Simulation summary

Li₂Fr₂P₂S₆ in C2/m by r2SCAN+rVV10 → energy above hull (E_hull) 22 meV per atom, theoretical density 3.56 g/cm3, heat of formation with spin-orbit effects included -1.040 eV per atom
Tl3PaPu2Se6 in C2/m by r2SCAN+rVV10 (remark: One compound that might be among its lowest competing phases, PaPu2Se5 (structure by analogy, space group Pnma, with 32 atoms in its primitive cell), went uncalculated, so the energy above the hull may be too low) → energy above hull (E_hull) 23 meV per atom